When an ordered monolayer of the carboxylic acid C3H6O2 (R-COOH → RCOO* + ½ H2, R = ethyl) on unmodified copper (100) (molecules packed at 3.94 per nm², 1 to a cell) is calculated with rev-vdW-DF2 (remark: this kind of calculation missed its lab check; such changes were mostly too negative), the change in work function on coating is -1.07 eV.

When an ordered monolayer of the amine C6H7N (R-NH2 → RNH2*, R = phenyl) on bare (001)-oriented monoclinic HfO2 surface (molecules packed at 2.53 per nm², 2 to a cell) is calculated with rev-vdW-DF2 (remark: this kind of calculation missed its lab check; such changes were mostly too negative; includes a rearrangement of the surface), the change in work function on coating (the step in the vacuum level, with no band bending) is -1.51 eV.